Within PET-MAD-S 1.6 (machine-learned potential), NaLi₅Te₂F₂ (space group I4/mmm) is found to have a formation energy of -1.90 eV atom⁻¹.
Within PBEsol+DMFT, Mn₂FeTaO₆ (space group R3) is found to have a maximum long-time d-shell magnetic moment in the paramagnetic phase of 4.821 Bohr magnetons and a largest instantaneous d-shell moment m_inst of 4.839 Bohr magnetons.
Neutral O at an interstitial site (Oᵢ) in Cu₂Cr₃SbSe₈ (space group R-3m) (28 atoms per supercell, pure elements as reference) was studied in DFT (LDA) (remark: doubtful: it includes the strain energy of another functional's geometry), where its formation energy E_f equals -0.32 eV.
Neutral interstitial vanadium in Ta₂NbVO₁₀ (space group Amm2) (supercell of 28 atoms) was studied in OFR2, where its calculated E_gap (HOMO-LUMO) equals 0.601 eV.
Within r2SCAN+SOC, a neutral Ga vacancy in InGaNAs (space group Pmm2) (32-atom cell) is found to have a density of states N(E) averaged over approximately E_F ± 0.4 eV of 0.192 states/eV per atom.
Within DFT-r2SCAN, a neutral Ba vacancy in Ba4SrAu2O8 (space group I4/mmm) (60-atom cell) is found to have a calculated largest E_g near the Fermi energy of 1.925 eV and a calculated E_gap (HOMO-LUMO) of 0.000 eV.
VNi₆Si (space group P4/mmm) was studied in DFT-r2SCAN, where its cell parameter a equals 3.498 Å and its c lattice constant equals 6.954 Å.
Neutral S on the Tl site (S_Tl) (6-fold site) in shandite-type Pd₃Tl₂S₂ (28 atoms per supercell, pure elements as reference) was studied in PET-OMAD-S (machine-learned potential), where its formation energy E_f equals 1.31 eV.
A neutral Cd vacancy (V_Cd) in Cd₂HgZnSe₄ (space group Amm2) (32 atoms per supercell, pure elements as reference) was studied in DFT-r2SCAN, where its formation energy E_f equals 3.37 eV.
The (110) surface plane of Pd₇SnP₂ (space group Fmmm) (7.9 Å thick) was studied in DFT-PBEsol, where its electron work function equals 4.76 eV.
A neutral La vacancy (V_La) in La₂CuZnSi₂ (space group P-6m2) (24 atoms per supercell, pure elements as reference) was studied in DFT-r2SCAN, where its formation energy E_f equals 4.08 eV.
A neutral Si vacancy (V_Si) in K₃SiTe₃ (space group C2/m) (28 atoms per supercell, pure elements as reference) was studied in DFT-HSE06, where its formation energy E_f equals 2.89 eV.
Within DFT-HSE06, a neutral S vacancy (V_S) (site 3 of 3) in Mg₂Zn₂S₃Se (space group Pm) (32 atoms per supercell, pure elements as reference) (remark: doubtful: it includes the strain energy of another functional's geometry) is found to have a formation energy E_f of 4.08 eV.
A Rb substitutional on Sr (Rb_Sr) in Ba₂SrTeO₆ (space group R-3) (substituted fraction x = 1/4) was studied in DFT-r2SCAN, where its cell parameter a equals 6.182 Å, its c lattice constant equals 14.74 Å, its mean distance between the dopant and its 6 nearest neighbours equals 2.571 Å and its relative change in volume per atom equals 2.218 %.
Within r2SCAN+SOC, the (11-20) surface of HgBiAs (space group P3m1) (8.2 Å film) (remark: doubtful: it includes the strain energy of another functional's geometry) is found to have a γ_surf of 0.22 J m⁻².
Within DFT-PBEsol, AuCoS₂ (space group P6₃/mmc) is found to have a formation energy of -0.42 eV atom⁻¹.
TaPtGe (space group Pnma) was studied in HISS+SOC, where its density of states N(E) averaged over approximately E_F ± 0.4 eV equals 0.375 states/eV per atom.
A Zn substitutional on Pd (Zn_Pd) in RhCoPd₂As₂ (space group P-4m2) (substituted fraction x = 1/8) was studied in MS-B86bl, where its density of states N(E) averaged over approximately E_F ± 0.4 eV equals 0.390 states/eV per atom.
Within vdW-DF3-opt1, the (100) surface plane of BaAg₂In₂ (space group P4/nmm) (9.5 Å thick) (remark: doubtful: the cells may differ in a second way, such as a distortion that only some of them made, so their differences needn't come from the stated change) is found to have an electron work function of 3.66 eV.
A neutral Al vacancy (V_Al) (next to 4 N) in Ga₄Al₄N₅As₃ (space group Cm) (supercell of 32 atoms) was studied in DFT-PBEsol (remark: doubtful: a label or description may not fit the structure that was computed), where its density of states N(E) averaged over approximately E_F ± 0.4 eV equals 0.116 states/eV per atom.
Neutral interstitial Al (Alᵢ) in ordered AlSb₀.₇₅P₀.₂₅ (space group P-43m) (supercell of 32 atoms) was studied in DFT-r2SCAN (remark: doubtful), where its total magnetization of the cell equals 0.000 Bohr magnetons and its largest local spin magnetic moment μ_spin equals 0.000 Bohr magnetons.
Within DFT-HSE06, the (010) surface plane of LuBiO₄ (space group P2/c) (10.8 Å thick) (remark: doubtful: the cells may differ in a second way, such as a distortion that only some of them made, so their differences needn't come from the stated change) is found to have a γ_surf of 0.97 J m⁻².
Within DFT-PBEsol, a Mg substitutional on Ag (Mg_Ag) (10-fold site) in LaAg₉Zn₃ (space group P-1) (substituted fraction x = 1/18) is found to have a ΔE_sub of -0.28 eV.
Within mBEEF, a neutral S vacancy (site 4 of 8) in NbW2SnS8 (space group P3m1) (36-atom cell, from the pure elements) (remark: doubtful: it includes the strain energy of another functional's geometry) is found to have a formation energy E_f of 1.80 eV.
Within DFT-PBEsol, Pd substituting for Pt in FePtCu2 (space group I-4m2) (1 in 8) is found to have a ΔE_sub of 0.32 eV.
Ru₂AlSi (space group P4/mmm) was studied in rVV10, where its density of states N(E) averaged over approximately E_F ± 0.2 eV equals 0.447 states/eV per atom and its average electron speed at the Fermi level equals 5.479 10⁵ m/s.
A 2D sheet of In₅GaTeSe₅ (space group Cm) (2 monolayers) was studied in r2SCAN+D3(BJ), where its m_e* equals 0.17 mₑ.
Within mTASK, MgHfZrAg (space group P4mm) is found to have a density of states N(E) averaged over approximately E_F ± 0.2 eV of 0.311 states/eV per atom and an average electron speed at the Fermi level of 5.891 10⁵ m/s.
Within DFT-r2SCAN, LuNiIn2 (space group Cmcm) is found to have a θ_D^el of 267.9 K.
The (110) surface plane of Cu₂HgGeS₂Te₂ (space group Fmm2) (11.6 Å thick) was studied in DFT-PBEsol, where its nearest-neighbor distance averaged over all atoms equals 2.328 Å, its film thickness (nucleus to nucleus) equals 11.36 Å and its minimum interatomic distance equals 2.120 Å.
Within WC, a Cl substitutional on O (Cl_O) (5-fold site) in Rb₂Sb₂Al₂O₇ (space group P-3m1) (substituted fraction x = 1/14) (remark: doubtful: it includes the strain energy of another functional's geometry) is found to have a ΔE_sub of 2.44 eV.
Within MACE-MPA-0 (machine-learned potential), the (110) surface plane of Ti₄Nb₃ (space group I4/mmm) (9.2 Å thick) is found to have a γ_surf of 1.80 J m⁻².